DFT results

According to r2SCAN+rVV10, a (211)-oriented surface of zirconium monotelluride (space group I4_1md) has a surface energy of 1.34 J/m². At the r2SCAN+rVV10 level, GeAs2O7 (space group P2_1) shows a volume of 12.9 Å³ per atom. At the HSE level, Mg8Hg7TcTe16 (space group R3m) shows a theoretical band gap of 0.88 eV. According to HSE, strontium orthoborate (space group R-3c) has a formation energy of -2.95 eV per atom. According to r²SCAN, a (021)-oriented surface of Fe2CoB3 (space group P-1) has a surface energy of 2.08 J/m². At the r²SCAN level, Ba2La3Al2O9 (space group I4/mmm) shows a density of 6.54 g/cm³, an energy above competing phases of 65 meV/atom, a cohesive energy of 6.36 eV/atom and a states at Fermi level of 0.17 per eV per atom. At the r²SCAN level, Pd15B2 (space group P3) shows a density of 11.12 g/cm³, an energy above competing phases of 31 meV/atom, a cohesive energy of 4.48 eV/atom and a states at Fermi level of 0.75 per eV per atom. According to r2SCAN+U, NaMn2V2(PO4)3 (space group C2/c) has a largest atomic moment of 4.30 μB, a magnetisation of 0.00 T and a lead of parallel spins over the best other order of -32 meV per magnetic atom. At the r²SCAN level, HfTiPbN (space group P-6m2) (remark: the magnetic order is undecided) shows a magnetic moment of 0.00 μB per atom. According to r2SCAN+D4, HfMo6S14Br6Cl6 (space group R-3m) has a volume of 25.6 Å³ per atom. At the evGW0 level, MgSnP2 (space group Pna21) shows a theoretical band gap of 2.51 eV. According to r²SCAN, an interstitial He atom (He_i) in lanthanum pyrosilicate (space group C2/m) has a binding energy of one added He atom of -0.18 eV, a volume that one added He atom takes up of -9.3 Å³ and a change of the cell's net moment with one He atom added of 0.00 μB.